- Ba2Pd6GaSb (R-3m), 121Sb Mössbauer spectrum: r²SCAN Sb IS vs. InSb 2.71 mm/s, antimony nuclear quadrupole coupling e²Qq -2.54 mm/s, electric field gradient (EFG) Vzz at antimony nuclei 5.80 ×10²¹ V/m², EFG asymmetry parameter η at the Sb site 0.00